Computed values

Task: estimate the r2SCAN result for ThNiAl in P6̄2m.
Answer: formation energy per atom -0.60 eV/atom

Q: What does vdW-DF3-opt2 give for Rh₂Sn in Pnma?
A: The formation energy per atom is -0.34 eV/atom.

Task: estimate the r2SCAN result for Na₅Gd₄Si₄O₁₆F in I4̄.
Answer: formation energy per atom -3.15 eV/atom

Q: What does r²SCAN+U give for MgFe₃Cr₈O₁₆ in P4̄m2?
A: The formation energy per atom is -2.28 eV/atom.

Task: estimate the r²SCAN+U result for BiMnAlO5 in Pbam.
Answer: formation energy per atom -2.20 eV/atom

Q: What does HSE06 give for PaMoO₅ in C2/c?
A: The formation energy per atom is -2.80 eV/atom.

Q: What does r²SCAN+rVV10 give for Cu3Au-type Zr₃In?
A: The formation energy per atom is -0.31 eV/atom.

Task: estimate the r2SCAN result for Pd2InTe in P21/c.
Answer: formation energy per atom -0.48 eV/atom